With HSE06, we obtain for SnSe (P63mc) a calculated band gap of 0.3 eV. Experimentally, SnSe (orthorhombic distorted rock salt) has a band gap of 0.9 eV (300 K, indirect).

With MACE-MPA-0 (machine-learned potential), we obtain for NbTi2SiC4 (P3m1) a formation energy of -0.1 eV/atom.

Calculations on NaYRuH6 (F-43m) (-2.4% biaxial strain in the (111) plane) with vdW-DF-cx yield an energy relative to the unstrained cell of 5.348 meV/atom and a mean in-plane stress, positive in tension of -4.009 GPa.

Calculations on CaMgRh2N2 (Fmmm) with r2SCAN yield a density of states within about 0.4 eV of the Fermi level of 0.390 states/eV per atom, a highest zone-centre vibration of the computed cell of 875.9 cm⁻¹ and an energy of mixing from CaRhN and MgRhN in the P42/mmc structure of 12.31 meV/atom.